We ran DFT (PBE) on orthorhombic C1 N1 Nb2 (space group Imma) and found that its mass density is 7.942 g/cm3, its avg. NN distance r$_{NN}$ is 2.195 Å, its cell length a is 6.308 Å, its lattice parameter b is 8.915 Å and its c is 6.301 Å.